## third transition state in the aqueous cleavage of the Ge-Ge bond of Ge(OH)-Ge at a corner of a ten-atom cage cut from germanium and capped with H, as on a (111) face (a cluster model of germanium) by HF, 3 further explicit waters, etchant at 1 mol/L, associative path; at this point: H transfer
ωB97M-V/SMD//B3LYP-D4 results
IAO-derived charge of the germanium center: 0.93 e
net atomic charge of the leaving Ge from IAO population analysis: -0.21 e

## intermediate state in Ge-Si bond cleavage by HF(aq) in SiGe modeled as the cluster Ge(SiH3)(OH)2-SiH3, 4 further explicit waters, etchant at 1 mol/L, direct path with no adduct; at this point: with the bond broken and a new group on the center
ωB97M-V/SMD//B3LYP-D4 results
IAO-derived charge of the germanium center: 1.37 e
net atomic charge of the leaving Si from IAO population analysis: -0.27 e
Wiberg bond index (WBI) for the new Ge-F bond: 0.63